| Compound | Space group | Theory | Electron effective mass [electron masses] |
|---|---|---|---|
| In$_3$Al$_5$N$_8$ | P3m1, trigonal | r2SCAN | 0.25 |